First-principles data

CoSi2-contacted silicon with a type-B interface and a doping level of 2.05×10²⁰/cm³ by GGA-PBEsol -> work of separation (WoS) 3.16 J/m², energy depth of E_F within the slab's own electronic bands 0.00 eV
ZrN/HfO2/SiO2 structure (t_HfO2 = 2.3 nm, t_SiO2 = 0.7 nm) whose cap, oxygen, contact and second planes respectively contain 2 Al, 3 vacant site(s), 4 vacant site(s) and 1 O by GGA-PBE -> work of separation (WoS) 6.45 J/m²
copper Σ5(210) tilt boundary with yttrium as a segregated impurity by GGA-PBE -> work of separation (WoS) 2.49 J/m², ΔE_seg -1.82 eV per solute, embrittlement potency -0.278 eV per solute, energy of segregation of the least tightly bound solute -1.82 eV
Ir on GaAs(110) by GGA-PBEsol -> work of separation (WoS) 4.99 J/m², Fermi-level pinning slope S 0.10
TiC-gated stack of 2.1-nm-thick HfO2 on 0.7-nm-thick SiO2 with 3 atoms removed from the oxygen plane and 4 from the contact plane by GGA-PBE -> work of separation (WoS) 8.67 J/m²
1.8 nm HfO2 film on 0.4 nm SiO2 with a top electrode of MoC, 3 N in the oxygen atomic layer and 4 Re in the contact layer by GGA-PBE -> work of separation (WoS) 5.80 J/m²
Zr3Si5 on silicon doped at 3 × 10²⁰ cm⁻³ with gallium occupying 2/3 of the sites in plane 1 by LDA -> work of separation (WoS) 2.95 J/m², energy depth of E_F within the slab's own electronic bands 0.00 eV, log10 of the n-type specific contact resistivity -9.24 Ω cm², common logarithm of the p-contact specific contact resistance -8.87 Ω cm²
Sc3Si5 on silicon with a substrate doping of 2.5 × 10²⁰ cm⁻³ by GGA-PBEsol -> work of separation (WoS) 2.73 J/m², energy depth of E_F within the slab's own electronic bands 0.020 eV
iridium on the (110) surface of silicon by GGA-PBEsol -> work of separation (WoS) 6.64 J/m², Fermi-level pinning slope S 0.10
TaC gate on 1.8-nm-thick HfO2 and 0.5-nm-thick SiO2 with a capping plane containing 1 Sr and an oxygen plane containing 1 N by GGA-PBEsol -> work of separation (WoS) 6.48 J/m²